DFT results

Within ωB97M-V//ωB97X-D3(BJ), the gas-phase dissociation NbO2(OH)⁻ → NbO(OH) + O⁻ (remark: not checked against measurements) is found to have a dissociation energy D_0 of 7.21 eV.
Within ωB97M-V//ωB97X-D3(BJ), the gas-phase dissociation AlH3(OMe2)⁻ (in loosely held pieces) → AlH2(OMe2)⁻ (as loosely held pieces) + H (remark: not checked against measurements; the ion is at best metastable; a dipole-bound anion wouldn't show in this basis) is found to have a dissociation energy D_0 of 2.75 eV.
the dissociation of PbOF⁻ into PbO⁻ and F in the gas phase was studied in ωB97M-V//ωB97X-D3(BJ) (remark: not checked against measurements), where its dissociation energy D_0 equals 4.89 eV.
Within ωB97M-V//ωB97X-D3(BJ), the dissociation of gaseous ZnCl(OSiH3)⁺ into Zn(OSiH3) and Cl⁺ (remark: not checked against measurements) is found to have a dissociation energy D_0 of 7.13 eV.
Within ωB97M-V//ωB97X-D3(BJ), cleavage of free La(SH)3⁺ into La(SH)2 and SH with the charge remaining on La(SH)2 (remark: not checked against measurements) is found to have a dissociation energy D_0 of 1.29 eV.
the gas-phase dissociation HMe-amd⁺ → CH3NHCNCH3⁺ + CH3 (parent molecule: N,N'-dimethylacetamidine) was studied in ωB97M-V//ωB97X-D3(BJ) (remark: not checked against measurements), where its dissociation energy D_0 equals 1.63 eV.
Within ωB97M-V//ωB97X-D3(BJ), the gas-phase dissociation WF5Cl⁻ → WF4Cl⁻ + F (remark: not checked against measurements) is found to have a dissociation energy D_0 of 5.42 eV.
the gas-phase dissociation RuMeF2⁺ → RuF2 + CH3⁺ was studied in ωB97M-V//ωB97X-D3(BJ) (remark: not checked against measurements; a ground state's spin is unsure), where its dissociation energy D_0 equals 1.95 eV.
the gas-phase dissociation CF2=C=CF2⁻ → C3F3⁻ + F (parent molecule: tetrafluoroallene) was studied in ωB97M-V//ωB97X-D3(BJ) (remark: not checked against measurements), where its dissociation energy D_0 equals 3.56 eV.
Within ωB97M-V//ωB97X-D3(BJ), the gas-phase dissociation Ir(CO)3(NO)⁺ → Ir(CO)3⁺ + NO (remark: not checked against measurements; far from the other functionals) is found to have a dissociation energy D_0 of 1.47 eV.
the gas-phase dissociation CoCp(PH3)⁺ → CoCp + PH3⁺ was studied in ωB97M-V//ωB97X-D3(BJ) (remark: not checked against measurements), where its dissociation energy D_0 equals 4.96 eV.
Within ωB97M-V//ωB97X-D3(BJ), the gas-phase dissociation InMe(OAc)⁻ → In(OAc) + CH3⁻ (remark: not checked against measurements) is found to have a dissociation energy D_0 of 2.49 eV.
the gas-phase dissociation Si(OMe)3(OEt)⁺ → Si(OMe)2(OEt) + OCH3⁺ (rearranged) was studied in ωB97M-V//ωB97X-D3(BJ) (remark: not checked against measurements), where its dissociation energy D_0 equals 3.07 eV.
Within ωB97M-V//ωB97X-D3(BJ), the gas-phase dissociation ZnEt2(OMe2)⁺ → ZnEt(OMe2) + C2H5⁺ (remark: not checked against measurements) is found to have a dissociation energy D_0 of 3.55 eV.
the gas-phase dissociation InCl2(OMe)⁻ → InCl(OMe)⁻ + Cl was studied in ωB97M-V//ωB97X-D3(BJ) (remark: not checked against measurements), where its dissociation energy D_0 equals 2.86 eV.
Within ωB97M-V//ωB97X-D3(BJ), the gas-phase dissociation GeMe2Et⁻ → GeMeEt + CH3⁻ (remark: not checked against measurements) is found to have a dissociation energy D_0 of 3.22 eV.